First-principles data

| Crystal | Symmetry | Functional | E<sub>exf</sub> per unit area [meV/Å^2] | E<sub>exf</sub> per atom [meV per atom] | Monolayer IP [eV] |
|---|---|---|---|---|---|
| BaThBr<sub>6</sub> | #51 | r²SCAN+rVV10 | 14.7 | 39 | 7.00 |